Compound	Case	Theory	Remark	Result
amorphous form of Ga<sub>2</sub>O<sub>3</sub>	O atom (neighbours Ga at 1.86 Å (which has 5 O), Ga at 1.89 Å (4 O), Ga at 1.91 Å (5 O); 2.31 Å from the defect) at an O vacancy (charge +2; the missing O was bonded to 4 Ga; nearest metals Ga at 1.9 Å, Ga at 2.1 Å, Ga at 2.4 Å, Ga at 2.6 Å and Ga at 3.1 Å), smeared by 1 eV, energy axis anchored to the peak position measured for ZnO	r2SCAN with half a core hole	such values missed their lab check; a learned potential made the glass	onset of the O K-edge absorption (where the cross-section reaches 0.25 Mb) 533.19 eV; centroid of the O K-edge absorption (over 528 to 548 eV) 539.44 eV; peak energy of the O K-edge absorption (1st of 3 peaks) 535.3 eV; peak energy of the O K-edge absorption (2nd of 3 peaks) 537.9 eV; peak energy of the O K-edge absorption (3rd of 3 peaks) 546.0 eV
a-In–Ga–Zn–O with cation ratio In:Ga:Zn = 2:2:1	O atom (neighbours Zn at 1.98 Å (which has 4 O), In at 2.11 Å (5 O), Zn at 2.12 Å (5 O), In at 2.27 Å (6 O)), undefected host, quenched structure no. 4, broadening width 1 eV, energies corrected to reproduce the experimental peak in ZnO	r2SCAN with half a core hole	such values missed their lab check; a learned potential made the glass	onset of the O K-edge absorption (where the cross-section reaches 0.25 Mb) 531.33 eV; centroid of the O K-edge absorption (over 528 to 548 eV) 538.80 eV; peak energy of the O K-edge absorption (1st of 4 peaks) 534.0 eV; peak energy of the O K-edge absorption (2nd of 4 peaks) 538.0 eV; peak energy of the O K-edge absorption (3rd of 4 peaks) 543.0 eV; peak energy of the O K-edge absorption (4th of 4 peaks) 547.0 eV
amorphous InGaZnO4	O atom (neighbours Ga at 1.88 Å (which has 4 O), Zn at 1.95 Å (4 O), Ga at 1.98 Å (4 O), Zn at 2.26 Å (5 O)), defect-free, quenched sample 5, 1 eV broadening, energy scale calibrated to ZnO's measured peak	r2SCAN with a full core hole	such values missed their lab check; a learned potential made the glass	onset of the O K-edge absorption (where the cross-section reaches 0.25 Mb) 532.98 eV; centroid of the O K-edge absorption (over 528 to 548 eV) 538.48 eV; peak energy of the O K-edge absorption (the only peak) 534.9 eV
a-In–Ga–Zn–O with cation ratio In:Ga:Zn = 1:1:2	O atom (neighbours Zn at 1.98 Å (which has 3 O), In at 2.08 Å (6 O), In at 2.16 Å (6 O); 3.37 Å from the defect) at an O vacancy (charge 0; the missing O was bonded to 1 In and 2 Zn; nearest metals In at 1.8 Å, Zn at 1.8 Å, Zn at 2.2 Å, Zn at 2.8 Å and In at 3.4 Å), smeared by 1 eV, energy axis anchored to the peak position measured for ZnO	r2SCAN with a full core hole	such values missed their lab check; a learned potential made the glass	onset of the O K-edge absorption (where the cross-section reaches 0.25 Mb) 530.80 eV; centroid of the O K-edge absorption (over 528 to 548 eV) 538.20 eV; peak energy of the O K-edge absorption (1st of 3 peaks) 532.9 eV; peak energy of the O K-edge absorption (2nd of 3 peaks) 537.0 eV; peak energy of the O K-edge absorption (3rd of 3 peaks) 539.7 eV
a-In–Ga–Zn–O with cation ratio In:Ga:Zn = 10:1:1	O atom (neighbours In at 2.10 Å (which has 5 O), In at 2.15 Å (6 O), In at 2.19 Å (5 O), In at 2.32 Å (6 O)), undefected host, quenched structure no. 2, broadening width 1 eV, energies corrected to reproduce the experimental peak in ZnO	r2SCAN with a full core hole	such values missed their lab check; a learned potential made the glass	onset of the O K-edge absorption (where the cross-section reaches 0.25 Mb) 531.82 eV; centroid of the O K-edge absorption (over 528 to 548 eV) 538.43 eV; peak energy of the O K-edge absorption (1st of 3 peaks) 533.5 eV; peak energy of the O K-edge absorption (2nd of 3 peaks) 537.1 eV; peak energy of the O K-edge absorption (3rd of 3 peaks) 546.5 eV
a-In–Ga–Zn–O with cation ratio In:Ga:Zn = 5:1:3	mean spectrum of 8 random O atoms, undefected host, quenched structure no. 2, broadening width 1 eV, energies corrected to reproduce the experimental peak in ZnO	r2SCAN with a full core hole	such values missed their lab check; a learned potential made the glass	onset of the O K-edge absorption (where the cross-section reaches 0.25 Mb) 531.74 eV; centroid of the O K-edge absorption (over 528 to 548 eV) 538.38 eV; peak energy of the O K-edge absorption (1st of 2 peaks) 533.8 eV; peak energy of the O K-edge absorption (2nd of 2 peaks) 537.0 eV
amorphous In-Ga-Zn oxide (In:Ga:Zn = 1:2:1)	O atom (neighbours Zn at 1.93 Å (which has 4 O), Zn at 1.94 Å (4 O), Zn at 2.01 Å (4 O), Ga at 2.02 Å (5 O)), defect-free, quenched sample 4, 1 eV broadening, energy scale calibrated to ZnO's measured peak	r2SCAN with half a core hole	such values missed their lab check; a learned potential made the glass	onset of the O K-edge absorption (where the cross-section reaches 0.25 Mb) 532.59 eV; centroid of the O K-edge absorption (over 528 to 548 eV) 539.18 eV; peak energy of the O K-edge absorption (1st of 3 peaks) 535.0 eV; peak energy of the O K-edge absorption (2nd of 3 peaks) 537.2 eV; peak energy of the O K-edge absorption (3rd of 3 peaks) 542.6 eV
amorphous In-Ga-Zn oxide (In:Ga:Zn = 4:1:1)	mean spectrum of 8 random O atoms, defect-free, quenched sample 1, 1 eV broadening, energy scale calibrated to ZnO's measured peak	r2SCAN with a full core hole	such values missed their lab check; a learned potential made the glass	onset of the O K-edge absorption (where the cross-section reaches 0.25 Mb) 531.54 eV; centroid of the O K-edge absorption (over 528 to 548 eV) 538.44 eV; peak energy of the O K-edge absorption (1st of 2 peaks) 533.7 eV; peak energy of the O K-edge absorption (2nd of 2 peaks) 537.7 eV
amorphous In-Zn oxide (In:Zn = 1:3)	O atom (neighbours Zn at 1.91 Å (which has 3 O), Zn at 2.06 Å (5 O), Zn at 2.13 Å (5 O), In at 2.16 Å (5 O)), defect-free, quenched sample 4, 1 eV broadening, energy scale calibrated to ZnO's measured peak	r2SCAN with a full core hole	such values missed their lab check; a learned potential made the glass	onset of the O K-edge absorption (where the cross-section reaches 0.25 Mb) 531.86 eV; centroid of the O K-edge absorption (over 528 to 548 eV) 538.26 eV; peak energy of the O K-edge absorption (1st of 4 peaks) 533.1 eV; peak energy of the O K-edge absorption (2nd of 4 peaks) 535.5 eV; peak energy of the O K-edge absorption (3rd of 4 peaks) 537.6 eV; peak energy of the O K-edge absorption (4th of 4 peaks) 543.6 eV
a-In–Ga–Zn–O with cation ratio In:Ga:Zn = 1:1:4	O atom (neighbours Zn at 1.89 Å (which has 4 O), Zn at 1.99 Å (4 O), Zn at 2.03 Å (4 O), Zn at 2.08 Å (4 O)), undefected host, quenched structure no. 4, broadening width 1 eV, energies corrected to reproduce the experimental peak in ZnO	LAK with a full core hole on r2SCAN geometries	such values missed their lab check; a learned potential made the glass	onset of the O K-edge absorption (where the cross-section reaches 0.25 Mb) 532.01 eV; centroid of the O K-edge absorption (over 528 to 548 eV) 538.38 eV; peak energy of the O K-edge absorption (1st of 2 peaks) 534.2 eV; peak energy of the O K-edge absorption (2nd of 2 peaks) 541.2 eV
amorphous In-Ga-Zn oxide (In:Ga:Zn = 5:1:6)	O atom (of a hydroxyl; neighbours In at 2.14 Å (which has 5 O), In at 2.20 Å (6 O), Zn at 2.47 Å (5 O); H at 0.994 Å; 0.99 Å from the defect) at interstitial H (charge +1; as a hydroxyl; nearest metals In at 2.5 Å, In at 2.7 Å, In at 2.7 Å, Zn at 2.8 Å and Zn at 3.0 Å), 1 eV broadening, energy scale calibrated to ZnO's measured peak	r2SCAN with half a core hole	such values missed their lab check; a learned potential made the glass	onset of the O K-edge absorption (where the cross-section reaches 0.25 Mb) 532.68 eV; centroid of the O K-edge absorption (over 528 to 548 eV) 539.92 eV; peak energy of the O K-edge absorption (1st of 2 peaks) 534.2 eV; peak energy of the O K-edge absorption (2nd of 2 peaks) 541.0 eV
a-In–Ga–Zn–O with cation ratio In:Ga:Zn = 1:3:6	O atom (neighbours Ga at 1.84 Å (which has 4 O), Zn at 1.93 Å (4 O), Zn at 1.97 Å (4 O), Zn at 2.39 Å (5 O)), undefected host, quenched structure no. 1, broadening width 1 eV, energies corrected to reproduce the experimental peak in ZnO	LAK with a full core hole on r2SCAN geometries	such values missed their lab check; a learned potential made the glass	onset of the O K-edge absorption (where the cross-section reaches 0.25 Mb) 532.45 eV; centroid of the O K-edge absorption (over 528 to 548 eV) 538.46 eV; peak energy of the O K-edge absorption (1st of 3 peaks) 534.6 eV; peak energy of the O K-edge absorption (2nd of 3 peaks) 540.4 eV; peak energy of the O K-edge absorption (3rd of 3 peaks) 542.2 eV
a-In–Ga–Zn–O with cation ratio In:Ga:Zn = 3:1:2	O atom (neighbours Zn at 1.95 Å (which has 4 O), Zn at 2.00 Å (5 O), In at 2.08 Å (5 O), Zn at 2.39 Å (5 O)), undefected host, quenched structure no. 1, broadening width 1 eV, energies corrected to reproduce the experimental peak in ZnO	r2SCAN with half a core hole	such values missed their lab check; a learned potential made the glass	onset of the O K-edge absorption (where the cross-section reaches 0.25 Mb) 531.06 eV; centroid of the O K-edge absorption (over 528 to 548 eV) 538.65 eV; peak energy of the O K-edge absorption (1st of 3 peaks) 535.3 eV; peak energy of the O K-edge absorption (2nd of 3 peaks) 537.4 eV; peak energy of the O K-edge absorption (3rd of 3 peaks) 541.3 eV
a-In–Ga–Zn–O with cation ratio In:Ga:Zn = 2:1:2	O atom (neighbours Ga at 1.82 Å (which has 4 O), Zn at 1.88 Å (4 O), In at 2.13 Å (6 O)), undefected host, quenched structure no. 2, broadening width 1 eV, energies corrected to reproduce the experimental peak in ZnO	r2SCAN with a full core hole	such values missed their lab check; a learned potential made the glass	onset of the O K-edge absorption (where the cross-section reaches 0.25 Mb) 532.39 eV; centroid of the O K-edge absorption (over 528 to 548 eV) 538.70 eV; peak energy of the O K-edge absorption (1st of 2 peaks) 534.4 eV; peak energy of the O K-edge absorption (2nd of 2 peaks) 536.7 eV
a-In–Ga–Zn–O with cation ratio In:Ga:Zn = 3:1:1	O atom (of those within 4 Å) whose 1s level changes most at an O vacancy (charge 0)	r2SCAN with half a core hole	such values missed their lab check; a learned potential made the glass; some sites may ionize in a larger cell; some sites include a lasting rearrangement of the glass	onset of the O K-edge absorption (where the cross-section reaches 0.25 Mb, with 1 eV broadening, calibrated to ZnO's measured peak, mean over 16 sites) 531.55 eV; onset of the O K-edge absorption (where the cross-section reaches 0.25 Mb, with 1 eV broadening, calibrated to ZnO's measured peak, lowest of 16 sites) 529.86 eV; onset of the O K-edge absorption (where the cross-section reaches 0.25 Mb, with 1 eV broadening, calibrated to ZnO's measured peak, highest of 16 sites) 532.36 eV; scatter (1σ) of the onset of the O K-edge absorption (over 16 sites) 0.65 eV; onset of the O K-edge absorption (where the cross-section reaches 0.25 Mb, with 1 eV broadening, calibrated to ZnO's measured peak, mean over the 3 sites where it's bonded to 3 In) 530.53 eV; onset of the O K-edge absorption (where the cross-section reaches 0.25 Mb, with 1 eV broadening, calibrated to ZnO's measured peak, mean over the 3 sites where it's bonded to 3 In and 1 Ga) 531.51 eV
amorphous In-Ga-O with In:Ga = 1:1	O atom (of those within 4 Å) whose 1s level changes most at an O vacancy (charge +2)	r2SCAN with half a core hole	such values missed their lab check; a learned potential made the glass; some sites include a lasting rearrangement of the glass	onset of the O K-edge absorption (where the cross-section reaches 0.25 Mb, with 1 eV broadening, calibrated to ZnO's measured peak, mean over 16 sites) 531.82 eV; onset of the O K-edge absorption (where the cross-section reaches 0.25 Mb, with 1 eV broadening, calibrated to ZnO's measured peak, lowest of 16 sites) 530.84 eV; onset of the O K-edge absorption (where the cross-section reaches 0.25 Mb, with 1 eV broadening, calibrated to ZnO's measured peak, highest of 16 sites) 532.64 eV; scatter (1σ) of the onset of the O K-edge absorption (over 16 sites) 0.49 eV; onset of the O K-edge absorption (where the cross-section reaches 0.25 Mb, with 1 eV broadening, calibrated to ZnO's measured peak, mean over the 4 sites where it's bonded to 2 In and 1 Ga) 531.52 eV; onset of the O K-edge absorption (where the cross-section reaches 0.25 Mb, with 1 eV broadening, calibrated to ZnO's measured peak, mean over the 6 sites where it's bonded to 1 In and 2 Ga) 532.09 eV
a-In–Ga–Zn–O with cation ratio In:Ga:Zn = 2:1:1	O atom (neighbours Zn at 1.97 Å (which has 4 O), In at 2.13 Å (5 O), In at 2.19 Å (5 O), In at 2.22 Å (5 O)), undefected host, quenched structure no. 1, broadening width 1 eV, energies corrected to reproduce the experimental peak in ZnO	LAK with a full core hole on r2SCAN geometries	such values missed their lab check; a learned potential made the glass	onset of the O K-edge absorption (where the cross-section reaches 0.25 Mb) 532.11 eV; centroid of the O K-edge absorption (over 528 to 548 eV) 538.04 eV; peak energy of the O K-edge absorption (1st of 2 peaks) 533.8 eV; peak energy of the O K-edge absorption (2nd of 2 peaks) 538.1 eV
amorphous In-Zn-O with In:Zn = 1:1	O atom (neighbours Zn at 1.94 Å (which has 4 O), Zn at 2.06 Å (4 O), Zn at 2.16 Å (5 O), Zn at 2.19 Å (5 O), In at 2.36 Å (6 O)), undefected host, quenched structure no. 3, broadening width 1 eV, energies corrected to reproduce the experimental peak in ZnO	LAK with a full core hole on r2SCAN geometries	such values missed their lab check; a learned potential made the glass	onset of the O K-edge absorption (where the cross-section reaches 0.25 Mb) 531.71 eV; centroid of the O K-edge absorption (over 528 to 548 eV) 538.34 eV; peak energy of the O K-edge absorption (1st of 4 peaks) 533.7 eV; peak energy of the O K-edge absorption (2nd of 4 peaks) 539.7 eV; peak energy of the O K-edge absorption (3rd of 4 peaks) 544.6 eV; peak energy of the O K-edge absorption (4th of 4 peaks) 546.4 eV
a-In–Ga–Zn–O with cation ratio In:Ga:Zn = 4:2:3	O atom (neighbours Ga at 1.83 Å (which has 4 O), Zn at 1.88 Å (4 O), In at 2.02 Å (5 O)), undefected host, quenched structure no. 2, broadening width 1 eV, energies corrected to reproduce the experimental peak in ZnO	LAK with a full core hole on r2SCAN geometries	such values missed their lab check; a learned potential made the glass	onset of the O K-edge absorption (where the cross-section reaches 0.25 Mb) 531.98 eV; centroid of the O K-edge absorption (over 528 to 548 eV) 538.78 eV; peak energy of the O K-edge absorption (1st of 2 peaks) 536.1 eV; peak energy of the O K-edge absorption (2nd of 2 peaks) 545.0 eV
amorphous In-Ga-O with In:Ga = 3:1	O atom (neighbours Ga at 1.89 Å (which has 4 O), In at 2.29 Å (5 O), In at 2.34 Å (5 O), In at 2.36 Å (6 O)), undefected host, quenched structure no. 2, broadening width 1 eV, energies corrected to reproduce the experimental peak in ZnO	r2SCAN with half a core hole	such values missed their lab check; a learned potential made the glass	onset of the O K-edge absorption (where the cross-section reaches 0.25 Mb) 531.63 eV; centroid of the O K-edge absorption (over 528 to 548 eV) 538.26 eV; peak energy of the O K-edge absorption (1st of 3 peaks) 533.5 eV; peak energy of the O K-edge absorption (2nd of 3 peaks) 537.4 eV; peak energy of the O K-edge absorption (3rd of 3 peaks) 539.1 eV
amorphous form of In<sub>2</sub>O<sub>3</sub>	O atom (neighbours In at 2.01 Å (which has 5 O), In at 2.06 Å (5 O), In at 2.12 Å (6 O); 2.94 Å from the defect) at an O vacancy (charge +2; the missing O was bonded to 4 In; nearest metals In at 2.5 Å, In at 2.6 Å, In at 2.6 Å, In at 2.8 Å and In at 3.3 Å), smeared by 1 eV, energy axis anchored to the peak position measured for ZnO	r2SCAN with a full core hole	such values missed their lab check; a learned potential made the glass	onset of the O K-edge absorption (where the cross-section reaches 0.25 Mb) 531.45 eV; centroid of the O K-edge absorption (over 528 to 548 eV) 538.50 eV; peak energy of the O K-edge absorption (1st of 3 peaks) 533.6 eV; peak energy of the O K-edge absorption (2nd of 3 peaks) 537.4 eV; peak energy of the O K-edge absorption (3rd of 3 peaks) 539.9 eV